First-principles data

According to RPBE//rev-vdW-DF2, RuO4(ads) → RuO3(ads) + O(ads) on Ru(0001) at a NH precoverage of 5.9 nm⁻² (1.02 nm² cell) has an apparent activation energy relative to the gas-phase reactant of -1.88 eV. According to rev-vdW-DF2, BH3* → BH2* + H* on Mo(110) precovered with 8.0 O/nm² (1.12 nm² cell) (remark: this method missed its lab check on clean surfaces' barriers; any barrier to entering the layer is left out) has an apparent activation energy relative to the gas-phase reactant of -1.81 eV. At the optB88-vdW//rev-vdW-DF2 level, SiH3N(C(CH3)(NCH3))(CH3)* → Me-amd* + SiH3* on the Rh(111) surface (Me-amd: N,N'-dimethylacetamidinate) (remark: the same calculation in rev-vdW-DF2 missed its lab check; it probably has a faster way to split; only an estimate, as no saddle converged; a reactant or product has no intact minimum) shows an apparent activation energy relative to the gas-phase reactant of -0.65 eV.